| formula | symmetry | theory | remark | result |
|---|---|---|---|---|
| Zr2SnPtSe8 | P3m1 | TM | doubtful: it includes the strain energy of another functional's geometry | enthalpy of formation -0.90 eV per atom |
| NiNbP2 | P63/mmc | vdW-DF2 | - | near-Fermi-level density of states (DOS, window half-width ≈ 0.2 eV) 0.487 states/eV per atom |